Simulation summary

1. CoKH₃ (P6₃/mmc): r²SCAN crystal density 2.72 g/cm^3, decomposition energy (negative if stable) 0 meV/atom, energy of cohesion 2.75 eV/atom, D(EF) 0.06 per eV per atom
2. L21 Zn₂AuCu: GGA-PBE crystal density 11.04 g/cm^3, decomposition energy (negative if stable) 9 meV/atom, energy of cohesion 2.34 eV/atom, D(EF) 0.25 per eV per atom
3. Cu₂ZrSc (P4/mmm): r²SCAN crystal density 6.38 g/cm^3, decomposition energy (negative if stable) 36 meV/atom, energy of cohesion 4.56 eV/atom, D(EF) 0.69 per eV per atom
4. PBr₆I (P-42₁m): r2SCAN+D4 crystal density 3.49 g/cm^3, decomposition energy (negative if stable) -8 meV/atom
5. Li5MnO6 (C2/m): r2SCAN+U crystal density 3.08 g/cm^3, D(EF) 0.294 per eV per atom
6. SeOCl₂ (P-1): r2SCAN+D4 crystal density 2.76 g/cm^3, decomposition energy (negative if stable) 6 meV/atom
7. V3B2 (P4/mbm): GGA-PBE crystal density 5.86 g/cm^3, decomposition energy (negative if stable) -46 meV/atom, energy of cohesion 6.46 eV/atom, D(EF) 0.34 per eV per atom; vs experimental value: density = 5.6 g/cm³ (U3Si2 type)
8. Ir₆GdB₃ (Pm): r²SCAN crystal density 16.57 g/cm^3, decomposition energy (negative if stable) 145 meV/atom, energy of cohesion 6.89 eV/atom, D(EF) 0.44 per eV per atom
9. Ga₈Ni₇ (R3): GGA-PBE crystal density 8.02 g/cm^3, decomposition energy (negative if stable) 42 meV/atom, energy of cohesion 3.98 eV/atom, D(EF) 0.42 per eV per atom
10. SnGaCsTe₄ (P4/nbm): r2SCAN+rVV10 crystal density 4.69 g/cm^3, decomposition energy (negative if stable) 28 meV/atom, energy of cohesion 3.04 eV/atom
11. Li7AsTe2 (P63/mmc): r2SCAN+rVV10 crystal density 3.16 g/cm^3, energy of cohesion 2.96 eV/atom
12. NO3Br (P212121): r2SCAN+rVV10 crystal density 2.84 g/cm^3, decomposition energy (negative if stable) 69 meV/atom, energy of cohesion 3.05 eV/atom
13. LuBaF₅ (P4/mmm): r²SCAN crystal density 7.03 g/cm^3, decomposition energy (negative if stable) 35 meV/atom, energy of cohesion 5.84 eV/atom
14. Co₂FeV (Fm-3m): r²SCAN crystal density 7.98 g/cm^3, energy of cohesion 4.85 eV/atom, D(EF) 0.486 per eV per atom
15. MoMnNaN₃ (Cc): r²SCAN crystal density 4.27 g/cm^3, energy of cohesion 4.61 eV/atom
16. POF₃ (P-3m1): r2SCAN+D4 crystal density 2.41 g/cm^3, decomposition energy (negative if stable) -21 meV/atom; vs experimental value: POF3 (phase not stated): density = 1.7 g/cm³ (at the melting point)
17. Mg2Mn3CrO8 (P-1): r²SCAN crystal density 4.40 g/cm^3, energy of cohesion 5.22 eV/atom
18. RhFeO₃ (P6₃/mmc): r2SCAN+U crystal density 6.36 g/cm^3, decomposition energy (negative if stable) 46 meV/atom
19. Cr₂CuO₇ (C2/c): r2SCAN+U crystal density 3.03 g/cm^3, decomposition energy (negative if stable) 10 meV/atom
20. Bi(N3)3 (P-1): r2SCAN+rVV10 crystal density 4.14 g/cm^3, decomposition energy (negative if stable) 567 meV/atom, energy of cohesion 4.05 eV/atom
21. Sn2OI2 (Ibam): r2SCAN+rVV10 crystal density 5.23 g/cm^3, decomposition energy (negative if stable) 73 meV/atom, energy of cohesion 3.36 eV/atom
22. CuLiI₂ (P3m1): r2SCAN+rVV10 crystal density 4.65 g/cm^3, decomposition energy (negative if stable) 28 meV/atom, energy of cohesion 2.91 eV/atom
23. RbB₅C (P4mm), spin polarisation off: r²SCAN crystal density 3.46 g/cm^3, energy of cohesion 5.73 eV/atom
24. VSr₂SiO₆ (Fm-3m), spin polarisation off: r²SCAN crystal density 5.52 g/cm^3, energy of cohesion 5.99 eV/atom, D(EF) 0.576 per eV per atom
25. Ta₂PdS₅ (C2/m): GGA-PBE crystal density 6.67 g/cm^3, decomposition energy (negative if stable) -3 meV/atom, energy of cohesion 5.31 eV/atom, D(EF) 0.34 per eV per atom
26. AlLiCs₂F₆ (R-3m): r²SCAN crystal density 4.39 g/cm^3, energy of cohesion 4.61 eV/atom
27. Sr2Ni2GeP (Pnma): r2SCAN+rVV10 crystal density 5.14 g/cm^3, decomposition energy (negative if stable) 5 meV/atom, energy of cohesion 4.33 eV/atom, D(EF) 0.50 per eV per atom
28. Zn₂Fe (P4/mmm): GGA-PBE crystal density 6.49 g/cm^3, decomposition energy (negative if stable) 142 meV/atom, energy of cohesion 2.27 eV/atom, D(EF) 0.65 per eV per atom
29. GeAs₂O₄F₂ (C2/c): GGA-PBE crystal density 3.04 g/cm^3, energy of cohesion 4.35 eV/atom
30. BeMg₃B₅ (P-62m): GGA-PBE crystal density 2.46 g/cm^3, decomposition energy (negative if stable) 149 meV/atom, energy of cohesion 4.35 eV/atom, D(EF) 0.27 per eV per atom
31. Sr3IrI3 (I4132): r2SCAN+rVV10 crystal density 5.40 g/cm^3, decomposition energy (negative if stable) 80 meV/atom, energy of cohesion 3.82 eV/atom
32. VTlK₂O₄ (Ccc2): r²SCAN crystal density 4.53 g/cm^3, energy of cohesion 4.58 eV/atom